First-principles data

| crystal | case | theory | remark | result |
|---|---|---|---|---|
| Ga-Zn-O in the amorphous phase (Ga:Zn at. ratio 5:1) | O atom (bonded to 3 Ga; 3.01 Å from the defect) at interstitial H (charge -1; as a hydroxyl; nearest metals Ga at 2.4 Å, Ga at 2.6 Å, Zn at 2.7 Å, Ga at 3.0 Å and Ga at 3.2 Å) | r²SCAN | not checked against measurements; a learned potential made the glass; metals trap two of the electrons; includes a lasting rearrangement of the glass; without the cell's charged background, about 0.2 eV higher per unit of positive charge; with the core hole its sign may differ | initial-state oxygen 1s core-electron binding energy minus its mean value in the film without defects 0.50 eV; defect-induced initial-state shift in the O 1s binding energy of the same atom -0.06 eV |
| In-Ga-O in the amorphous phase (In:Ga at. ratio 1:1) | O atom (bonded to 2 In and 1 Ga; 2.96 Å from the defect) at an O vacancy with one H 3.7 Å away (charge -1; as H on metal; the missing O was bonded to 1 In and 2 Ga; the metals nearest to the vacant site are In at 1.5 Å, In at 2.0 Å, In at 2.4 Å, In at 3.3 Å and Ga at 3.3 Å) | r²SCAN | not checked against measurements; a learned potential made the glass; it may ionize in a larger cell; metals trap two of the electrons, and in HSE06 such forms are almost never as stable as charge +1; without the cell's charged background, about 0.2 eV higher per unit of positive charge; with the core hole its sign may differ | initial-state oxygen 1s core-electron binding energy minus its mean value in the film without defects -0.23 eV; defect-induced initial-state shift in the O 1s binding energy of the same atom -0.04 eV |
| amorphous In-Ga-Zn oxide (In:Ga:Zn = 2:3:1) | O atom (bonded to 2 Ga and 1 Zn; 3.29 Å from the defect) at an O vacancy holding one H (charge +1; as H on metal; the missing O was bonded to 3 In and 1 Ga; nearest metals In at 2.3 Å, In at 2.4 Å, Ga at 2.4 Å, In at 2.5 Å and Ga at 2.8 Å) | r²SCAN | not checked against measurements; a learned potential made the glass; without the cell's charged background, about 0.2 eV higher per unit of positive charge; with the core hole its sign may differ | initial-state oxygen 1s core-electron binding energy minus its mean value in the film without defects 0.03 eV; defect-induced initial-state shift in the O 1s binding energy of the same atom 0.21 eV |
| amorphous 4:1:1 indium-gallium-zinc oxide | O atom (bonded to 4 In; 3.88 Å from the defect) at an O vacancy holding two H (charge 0; as two H on metals; the missing O was bonded to 3 In; nearest metals In at 2.1 Å, In at 2.2 Å, In at 2.2 Å, In at 3.0 Å and In at 3.4 Å) | r²SCAN | not checked against measurements; a learned potential made the glass; with the core hole its sign may differ | initial-state oxygen 1s core-electron binding energy minus its mean value in the film without defects 0.14 eV; defect-induced initial-state shift in the O 1s binding energy of the same atom 0.04 eV |
| amorphous In-Ga oxide (In:Ga = 1:2) | O atom (neighbours Ga at 1.88 Å (which has 5 O), Ga at 1.92 Å (5 O), In at 2.06 Å (5 O)), defect-free, quenched sample 8 | r²SCAN | not checked against measurements; a learned potential made the glass | initial-state oxygen 1s core-electron binding energy minus its mean value in the film without defects -0.14 eV |
| amorphous In-Ga oxide (In:Ga = 1:5) | O atom (bonded to 1 In and 2 Ga; 2.71 Å from the defect) at interstitial H (charge -1; as a hydroxyl; nearest metals Ga at 2.6 Å, Ga at 2.6 Å, Ga at 2.8 Å, Ga at 2.8 Å and In at 3.0 Å) | r²SCAN | not checked against measurements; a learned potential made the glass; the structure isn't a minimum in HSE06; metals trap two of the electrons, and in HSE06 such forms are almost never as stable as charge +1; includes a lasting rearrangement of the glass; without the cell's charged background, about 0.2 eV higher per unit of positive charge; with the core hole its sign may differ | initial-state oxygen 1s core-electron binding energy minus its mean value in the film without defects -0.16 eV; defect-induced initial-state shift in the O 1s binding energy of the same atom 0.30 eV |
| amorphous In-Zn oxide (In:Zn = 1:2) | O atom (bonded to 1 In and 2 Zn; to 1 In and 3 Zn without the defect; 2.16 Å from the defect) at an O vacancy holding one H (charge +1; as H on metal; the missing O was bonded to 1 In and 3 Zn; nearest metals Zn at 1.9 Å, Zn at 1.9 Å, In at 2.4 Å, Zn at 2.8 Å and In at 3.0 Å) | r²SCAN | not checked against measurements; a learned potential made the glass; includes a lasting rearrangement of the glass; without the cell's charged background, about 0.2 eV higher per unit of positive charge; with the core hole its sign may differ | initial-state oxygen 1s core-electron binding energy minus its mean value in the film without defects -0.32 eV; defect-induced initial-state shift in the O 1s binding energy of the same atom -0.19 eV |
| amorphous 1:4:1 indium-gallium-zinc oxide | O atom (bonded to 1 In, 2 Ga and 1 Zn; to 2 Ga and 1 Zn without the defect; 3.16 Å from the defect) at an O vacancy with one H 3.1 Å away (charge -1; as H on metal; the missing O was bonded to 3 Ga; the metals nearest to the vacant site are Ga at 1.6 Å, Ga at 2.3 Å, Ga at 2.6 Å, Ga at 3.0 Å and Zn at 3.2 Å) | r²SCAN | not checked against measurements; a learned potential made the glass; it may ionize in a larger cell; metals trap two of the electrons, and in HSE06 such forms are almost never as stable as charge +1; includes a lasting rearrangement of the glass; without the cell's charged background, about 0.2 eV higher per unit of positive charge; with the core hole its sign may differ | initial-state oxygen 1s core-electron binding energy minus its mean value in the film without defects -0.03 eV; defect-induced initial-state shift in the O 1s binding energy of the same atom -0.30 eV |
| In-Zn-O in the amorphous phase (In:Zn at. ratio 5:1) | O atom (bonded to 4 In; 3.49 Å from the defect) at an O vacancy (charge 0; the missing O was bonded to 3 In; nearest metals In at 2.3 Å, In at 2.3 Å, In at 2.4 Å, In at 2.8 Å and In at 3.2 Å) | r²SCAN | not checked against measurements; a learned potential made the glass; with the core hole its sign may differ | initial-state oxygen 1s core-electron binding energy minus its mean value in the film without defects 0.29 eV; defect-induced initial-state shift in the O 1s binding energy of the same atom 0.10 eV |
| amorphous InGaZnO4 | O atom (bonded to 2 In, 1 Ga and 1 Zn; 3.37 Å from the defect) at interstitial H (charge +1; as a hydroxyl; nearest metals Ga at 2.3 Å, In at 2.5 Å, Zn at 2.5 Å, In at 2.8 Å and In at 3.4 Å) | r²SCAN | not checked against measurements; a learned potential made the glass; includes a lasting rearrangement of the glass; without the cell's charged background, about 0.2 eV higher per unit of positive charge; with the core hole its sign may differ | initial-state oxygen 1s core-electron binding energy minus its mean value in the film without defects 0.14 eV; defect-induced initial-state shift in the O 1s binding energy of the same atom -0.03 eV |